Calculated properties

We ran r²SCAN+rVV10 on the (001) face of OsIr2 (#139) and found that its work function is 5.39 eV. When CoNi (#166) is calculated with r²SCAN, the density is 9.22 g/cm³, the energy above competing phases is 35 meV/atom, the cohesive energy is 4.68 eV/atom and the states at Fermi level is 0.91 per eV per atom.